1. N on O's site in amorphous In-Ga oxide (In:Ga = 3:1), at an O site originally bonded to Ga at 2.01 Å, In at 2.07 Å, In at 2.08 Å, In at 2.28 Å, Fermi level at the conduction band minimum, against ½N2 and ½O2: HSE06 (remark: a learned potential made the glass; not checked against measurements, and a related check on crystals missed; a single hole may be bound too weakly; one site in one model) formation energy in charge state 0 4.88 eV
2. H interstitial in amorphous In-Ga-Zn-O (In:Ga:Zn = 3:1:1), 4-site average, 2 In and 1 Zn neighboring the hydroxyl O, E_F = E_C, ½H2 reference: HSE06 (remark: a learned potential made the glass; not checked against measurements) formation energy in charge state +1 -1.02 eV
3. CH3C/NiSi(111) with mixed Ni/Si termination: rev-vdW-DF2 (remark: this method missed its lab check) formation energy relative to CH4(g) and H2(g) 1.54 eV
4. CH3C(CH2)CH2/TiN(100) with mixed N/Ti termination: r2SCAN+rVV10//rev-vdW-DF2 (remark: the same calculation in rev-vdW-DF2 missed its lab check) formation energy relative to CH4(g) and H2(g) 3.04 eV